## KTlSn2Br6 (R3)
DFT (r2SCAN) results
remark: doubtful: it relaxed to a cell whose proportions differ from the given one's by over 8%
longitudinal speed of sound in a polycrystal: 1.560 km/s
transverse speed of sound in a polycrystal: 0.718 km/s
elastic Debye temperature: 71.24 K

## C1 Fe1 Mg1 Ni2 (P4/mmm, #123), -1% [100] uniaxial strain
MACE-MPA-0 (machine-learned potential) results
remark: without LO-TO splitting
highest zone-center phonon: 534 cm-1

## Ag1 Hf1 Pd1 Zn1 (F-43m, #216)
PET-OMAD-S (machine-learned potential) results
volume: 16.3 Å³/atom

## Pt1 Se1 (R3m, #160), +1% (0001) biaxial strain
DFT-PBEsol results
lowest optical phonon at the zone centre (negative if imaginary): 78.65 cm⁻¹

## Be2 Cd3 Se5 (R3m, #160), using the Be2Zn3Se5 cell parameters
MACE-MPA-0 (machine-learned potential) results
remark: without LO-TO splitting
highest zone-center phonon: 591 cm-1

## Al1 Hf1 O6 Sr2 (Fm-3m, #225)
DFT-PBEsol results
volume: 12.3 Å³/atom

## Ba2SeH2 (I4/mmm)
DFT (LDA) results
electron effective mass: 0.47 m_e

## HfNi4Au (F-43m)
r2SCAN-L results
density of states within about 0.2 eV of the Fermi level: 0.640 states/eV per atom